First-principles data

[r²SCAN+rVV10] Cs3Sb2I6Cl3 (space group P3m1): volume = 42 Å^3/atom
[r²SCAN] Lu3Y2Ge3 (space group Amm2): formation enthalpy = -0.9 eV/atom
[r²SCAN+rVV10, for the best-conducting or the mean polarisation] NaTe3 (space group P4/nmm): lowest plasmon energy for the electric field along the most conductive direction or averaged over directions = 4.19 eV
[r²SCAN+rVV10] RbKO (space group R-3m): mass per unit volume = 3.37 g/cm³, atomization energy per atom = 2.70 eV/atom
[r²SCAN] barium zinc oxide (space group P3121): mass per unit volume = 5.80 g/cm³, energy relative to competing phases = -11 meV/atom, atomization energy per atom = 4.56 eV/atom
[PBEsol, quasi-harmonic to first order] Zr3C2 (space group C2/m): average linear thermal expansion coefficient at 300 K (PBEsol) = 5.1 ×10⁻⁶ K⁻¹, mean linear CTE (300–1000 K, PBEsol) = 6.0 ×10⁻⁶ K⁻¹, PBEsol Grüneisen parameter γ at 300 K = 1.14, (∂P/∂T)_V at 300 K from PBEsol = 2.47 MPa/K
[r²SCAN+D4] LiBiO2 (space group P21/m): formation enthalpy = -1.6 eV/atom
[r²SCAN] BaZnSi2O6 (space group Pmmm): formation enthalpy = -2.3 eV/atom
[HSE06] ordered LiSn0.5Si0.5S2 (space group I-42m): theoretical smallest direct band-gap energy Eg,dir = 2.57 eV
[r²SCAN] LiAgF4 (space group Ibam): formation enthalpy = -1.9 eV/atom
[r²SCAN+rVV10 with independent particles and HSE06's gap, where absorption reaches 1 per μm] AgI2 (space group C2/m) (remark: by direct transitions alone, 0.60 eV above the indirect gap): optical absorption edge taken at α = 1 μm⁻¹ = 2.43 eV
[r²SCAN] CaNiGa2 (space group Cmcm): α_sol (flat surface) = 40 %, plasmonic figure of merit −ε′/ε″ at 633 nm = 0.37, reflectance R at λ = 633 nm = 55 %, luminous transmittance in daylight (10 nm film) = 37 %, polarization contrast in reflectance at 633 nm = 4 points, imaginary part of the interband dielectric function averaged over 800–2500 nm = 30.4
[PBEsol] CaCuZnSi2 (space group I-4m2): phonon contribution to the resistivity at T = 300 K along the best-conducting axis = 9.97 micro-ohm cm, resistivity anisotropy ρ_max/ρ_min = 1.30, electrical resistivity of a square nanowire 8 nm wide at 300 K = 30.2 micro-ohm cm
[r²SCAN+rVV10] K2ZnGeS4 (space group P42/nnm): formation enthalpy = -1.0 eV/atom
[r²SCAN] Li2AuAl (space group F-43m): mass per unit volume = 6.73 g/cm³, energy relative to competing phases = -43 meV/atom, atomization energy per atom = 3.07 eV/atom, density of states at the Fermi energy = 0.29 per eV per atom
[r²SCAN] ScAlGe (space group Cmcm): mass per unit volume = 4.48 g/cm³, energy relative to competing phases = -25 meV/atom, atomization energy per atom = 4.47 eV/atom, density of states at the Fermi energy = 0.31 per eV per atom
[r²SCAN] MgCuIn (space group F-43m): smallest eigenvalue of the plasma frequency tensor = 8.10 eV, α_sol (flat surface) = 20 %, plasmonic figure of merit −ε′/ε″ at 250 nm = 1.63, reflectance R at λ = 250 nm = 67 %, luminous transmittance in daylight (10 nm film) = 60 %
[linear response in r²SCAN] Ba2Cd (space group I4/mmm): r2SCAN electron-phonon coupling strength = 0.39
[r²SCAN+rVV10] Ag2HgAs2 (space group Cmcm): mass per unit volume = 7.59 g/cm³, atomization energy per atom = 2.53 eV/atom
[r²SCAN] ZrFeP (space group Pnma), non-spin-polarized: theoretical bandgap = 0.0 eV
[r²SCAN+rVV10] Ca3N2H4 (space group R-3m): me* = 1.04 m₀
[HSE06] octalithium plumbate (space group R-3): theoretical bandgap = 4.2 eV
[PBEsol, quasi-harmonic to first order] LuScNi2B8 (space group Amm2): average linear thermal expansion coefficient at 300 K (PBEsol) = 7.5 ×10⁻⁶ K⁻¹, mean linear CTE (300–1000 K, PBEsol) = 9.5 ×10⁻⁶ K⁻¹, PBEsol Grüneisen parameter γ at 300 K = 1.51, (∂P/∂T)_V at 300 K from PBEsol = 4.70 MPa/K
[r²SCAN+D4] ZnIBr (space group Pmmn) (remark: or more): maximum eigenvalue of the hole effective-mass tensor = 50 m₀